| Formula | Space group | System | Theory | Remark | Result |
|---|---|---|---|---|---|
| cubic La2O3 | - | Cu_{i} | r2SCAN with HSE06 band edges | a lower state may be missing; the carriers may be the host's own; such peaks were too low in GaN | emission peak if radiative (electron capture at charge +2) 2.83 eV |
| amorphous Ga2O3 (a-Ga2O3) | - | Ga atom (bonded to 4 O; 2.68 Å from the defect) at interstitial H (charge +1; as a hydroxyl; nearest metals Ga at 2.5 Å, Ga at 2.5 Å, Ga at 2.7 Å, Ga at 2.9 Å and Ga at 3.1 Å) | r2SCAN | such values missed their lab check; a learned potential made the glass | quadrupole coupling C_Q of ⁷¹Ga -18.7 MHz; field-gradient asymmetry η 0.14 |
| W(CH2)(CH3)5 + OH abstraction channel of the gas-phase O + W(CH3)6 reaction | - | - | ωB97M-V//ωB97X-D3(BJ) | this method missed its lab check on transition metals' reaction enthalpies; a species has a lower, rearranged form | reaction enthalpy at 298 K -24.4 kJ/mol; Gibbs energy of reaction at 100 °C and 1 bar -41.8 kJ/mol; Gibbs energy of reaction at 200 °C and 1 bar -46.3 kJ/mol; Gibbs energy of reaction at 300 °C and 1 bar -50.8 kJ/mol; Gibbs energy of reaction at 400 °C and 1 bar -55.3 kJ/mol |
| monoclinic HfO2 | - | Lu_{Hf}-Ti_{Hf} associate, charge +1, spin 1, about C1 symmetry, nucleus: O with 2 Hf at 2.13 to 2.21 Å and 1 Lu at 2.30 Å, 5.09 Å from the atom with the most spin | r2SCAN on HSE06 geometries | in a test radical the isotropic part was over 25% off the all-electron value | isotropic ¹⁷O hyperfine coupling a -39.2 MHz; axial ¹⁷O hyperfine coupling b (A∥ = a + 2b) -49.0 MHz |
| C-type Y2O3 | - | Co_{Y}, charge -2, spin 1, on the Y site with 6 O at a mean 2.28 Å, about C1 symmetry, nucleus: Y with 6 O at 2.21 to 2.36 Å, 3.26 Å from the atom with the most spin | PBEsol on HSE06 geometries | hardly checked against measurements for such a metal; the isotropic part lacks core polarization | isotropic ⁸⁹Y hyperfine coupling a 2.44 MHz; axial ⁸⁹Y hyperfine coupling b (A∥ = a + 2b) 0.26 MHz |
| second transition state for Si–Ge bond cleavage in Si(GeH3)(OH)2-GeH3 (SiGe cluster model) by HF in aqueous solution | - | 1 further explicit water, etchant at 1 mol/L, associative path; at this point: Si-Ge breaks and H transfer | ωB97M-V/SMD//B3LYP-D4 | - | Si-Ge Wiberg bond order (bond to the leaving group) 0.18; intrinsic atomic orbital charge on the central Si 1.56 e; intrinsic atomic orbital charge on the leaving Ge -0.38 e |
| gaseous Co(allyl)(CO)2 | - | name: (allyl)dicarbonylcobalt | binary-encounter-Bethe (BEB) theory on Hartree-Fock orbitals with an ωB97M-V threshold | not checked against measurements; its ionization threshold is unsure | electron-impact ionization rate coefficient (Maxwellian electrons, kT = 2 eV) 5.7e-16 m³/s; electron-impact ionization rate coefficient (Maxwellian electrons, kT = 3 eV) 3.4e-15 m³/s; electron-impact ionization rate coefficient (Maxwellian electrons, kT = 5 eV) 1.9e-14 m³/s |
| amorphous In-Ga oxide (In:Ga = 1:2) | - | Ga atom (bonded to 5 O; 3.85 Å from the defect) at an O vacancy with one H 4.3 Å away (charge +1; as H on metal; the missing O was bonded to 1 In and 2 Ga; the metals nearest to the vacant site are Ga at 1.9 Å, In at 2.0 Å, Ga at 2.3 Å, In at 2.9 Å and Ga at 3.5 Å) | r2SCAN | such values missed their lab check; a learned potential made the glass | quadrupole coupling C_Q of ⁷¹Ga -17.1 MHz; field-gradient asymmetry η 0.54 |
| dissociation of adsorbed CHCHCHCHCHCCHCH into adsorbed CHCHCHCHCCHCH and CH on Al/Cu-terminated η2-CuAl(001) (axis setting b < c < a) | - | - | RPBE//rev-vdW-DF2 | - | activation barrier from the adsorbed reactant 1.71 eV |
| anatase TiO2 | I41/amd | Fe_{Ti}, net spin 4 μB at charge +2 and 3 μB at charge +1 | DD-r2SCAN | the same atoms are lower as another defect; the spin is unsure; the carrier changes its orbital on the way; the host also self-traps holes; from an extrapolated curve; such barriers missed their lab check, and real ones can be far lower | classical capture barrier from the configuration-coordinate curves (hole capture at charge +1) 0.00 eV |
| gaseous Sb(NHMe)3 | - | name: tris(methylamido)antimony | ωB97M-V//ωB97X-D3(BJ) | the ion is at best metastable | Sb 5p share of the extra electron's orbital in the relaxed anion 64 %; N 2p share of the extra electron's orbital in the relaxed anion 27 %; share of the extra electron's orbital in the relaxed anion that lies outside the free atoms' occupied shells 5 %; root-mean-square radius of the extra electron's orbital in the relaxed anion 2.2 Å |
| Si–O bond scission in aqueous Si(OH)3-OSi(OH)2F, a molecular model of SiO2, by H2O with the aid of H3PO4 | - | 3 further explicit waters, etchant at 1 mol/L, associative path | PBE0-D3(BJ)/SMD//B3LYP-D4 | this method missed its lab check | Gibbs energy of the reactant complex relative to the separated reactants (25 °C) -6.3 kJ/mol; Gibbs energy of the first transition state relative to the separated reactants (Si-O forms, 25 °C) 55.9 kJ/mol; Gibbs energy of the intermediate relative to the separated reactants (adduct, 25 °C) 51.6 kJ/mol; Gibbs energy of the second transition state relative to the separated reactants (Si-O breaks and 2 H transfers, 25 °C) 63.4 kJ/mol; Gibbs energy of the product complex relative to the separated reactants (25 °C) 13.8 kJ/mol |
| gallium zinc oxide (amorphous, 1 Ga per 1 Zn) | - | O atom (bonded to 1 Ga and 3 Zn; 3.75 Å from the defect) at an O vacancy (charge 0; the missing O was bonded to 1 Ga and 3 Zn; nearest metals Zn at 1.4 Å, Zn at 1.8 Å, Zn at 2.1 Å, Ga at 2.2 Å and Ga at 3.5 Å) | HSE06 on r2SCAN geometries | such values missed their lab check; a learned potential made the glass | quadrupole coupling C_Q of ¹⁷O -3.32 MHz |
| dehydrated amorphous SiO2 with strained, exposed Si sites and 1.4 free OH/nm² | - | Cl atom (in Cl5Ta; bonded to Ta, and to Si of the surface) of reacted TaCl5 (inserted into a surface Si-O bond), coverage 0.69 per nm² | PBEsol ΔSCF on r2SCAN+rVV10 geometries | not checked against measurements; one small patch, and a learned potential made the glass; the surface is metastable, as it has a lower form; other products may be lower | core-level Cl 2p3/2 binding-energy shift (relative to Cl bonded to Ta in gaseous TaCl5, a mean over 5 such atoms) 0.11 eV |
| zircon (ZrSiO4) | - | P_{Si}-P_{Si} associate, charge +1, spin 1/2, about Cs symmetry | DD-PBE0 on HSE06 geometries | this charge is never the stable one | net spin on all the O atoms 0.22 electrons; net spin on all the P atoms 0.01 electrons; net spin on all the Si atoms 0.02 electrons; net spin on all the Zr atoms 0.75 electrons |
| fluorinated α-Al2O3(0001), with 15.3 bridging F per nm², then modified (O replaced by 2 F: 0.7 per nm²) | - | recoil ejection of AlF from the surface, kick along the outward normal to the group AlF as a whole, which has 3 Al-F bonds to the surface and whose Al lies 1.63 Å below the highest atom, 1.37 nm² cell at 0 K, one trajectory after a recoil of 17.78 eV, the departing fragment being the kicked atoms with any ligands that hung on them, less any that have broken away | r2SCAN molecular dynamics | - | force pulling the departing fragment back (at 77.67 fs) 1.72 eV/Å; force pulling the departing fragment back (at 104.21 fs) 3.44 eV/Å |
| aqueous Ge(OH)F2-SiH3 + OH⁻ reaction (Ge–Si cleavage, SiGe cluster model) | - | 3 further explicit waters, etchant at 1 mol/L, associative path | PBE0-D3(BJ)/SMD//B3LYP-D4 | this method missed its lab check; ωB97M-V's barriers for Ge and SiGe are far above those from measured etch rates | Gibbs energy barrier at 25 °C (largest rise from the reactants or any minimum reached first) 140.3 kJ/mol; log10 of the Eyring rate per bond in s⁻¹ (25 °C, 1 mol/L of etchant) -11.8 |
| tetragonal SrTiO3 | I4/mcm | Cd on Ti's site, charge -1, spin 1/2, about C1 symmetry, nucleus: Ti with 6 O at 1.87 to 2.05 Å, 2.02 Å from the atom with the most spin | HSE06 | this charge is never the stable one; some of the distortion may be the host's own | net p spin on the atom (in its PAW sphere) -0.003 electrons; net d spin on the atom (in its PAW sphere) -0.030 electrons |
| the reaction Ru(acac)2(CO)2* → Ru(CH3C(O)CC(CH3)O)(acac)(CO)2* + H* on Al-terminated RuAl(100) precovered with 4.3 C2H5 per nm² | - | 1.61 nm² cell, acac: acetylacetonate | harmonic transition-state theory on RPBE//rev-vdW-DF2 | any barrier to entering the layer is left out; may be too fast, as any rise to the separated fragments isn't counted | log10 of the reaction probability per collision from the gas (300 °C, if the layer doesn't block it) -37.9 |
| clean Ti(0001) | - | ordered monolayer of the amine C10H6F17N (R-NH2 → RNH2*, R = 1H,1H,2H,2H-perfluorodecyl), 3.37 molecules per nm², 1 per cell | rev-vdW-DF2 | this kind of calculation missed its lab check; r2SCAN+rVV10's magnetism here may be an artefact; such changes were mostly too negative; without spin, though the layer may be magnetic | change in work function on coating -1.25 eV |
| P penetration TS at ZrSi2(021) (Si-terminated) | - | axes c < a < b, 1.6 P atoms/nm², between its most stable site on the surface and that up to 2.58 Å deep | rev-vdW-DF2 | the saddle leads to a state with a displaced host atom | largest displacement of a host atom 1.22 Å; strain energy of the host lattice 2.99 eV |
| amorphous Ta2O5 with 4.7 OH per nm² | - | C atom (bonded to 3 H and N; one of 2 alike) of intact adsorbed SiMe3(NMe2), coverage 0.79 per nm² | r2SCAN on r2SCAN+rVV10 geometries | one small patch, and a learned potential made the glass; the surface is metastable, as it has a lower form; at best metastable, as a reacted form is lower | Bader charge of C (ground state) 0.34 e; Bader charge of C (with the core hole, counting its charge) -0.79 e; adsorbate's gain of Bader electrons with the core hole (which overstates the charge transfer) 0.12; range of the initial-state C 1s shifts over the like atoms (highest less lowest) 0.05 eV |
| bare Ru(0001) | - | band of the symmetric C-H stretch of CH3 bonded to Al (one mode per cell) at the reacting site after the step AlMe2(OiPr) → AlMe(OiPr)* + Me*, 1.0 nm² cell | rev-vdW-DF2 | the product may have lower forms | mean length of the stretching bonds 1.104 Å |
| amorphous InGaZnO4 quenched at 3 K/ps | - | O atom (bonded to 1 In, 1 Ga and 1 Zn; 2.97 Å from the defect) at an O vacancy holding one H (charge +1; as H on metal; the missing O was bonded to 2 In and 2 Zn; nearest metals Zn at 1.9 Å, In at 2.0 Å, Zn at 2.3 Å, In at 2.4 Å and Ga at 3.4 Å) | HSE06 on r2SCAN geometries | such values missed their lab check; a learned potential made the glass | quadrupole coupling C_Q of ¹⁷O 4.55 MHz |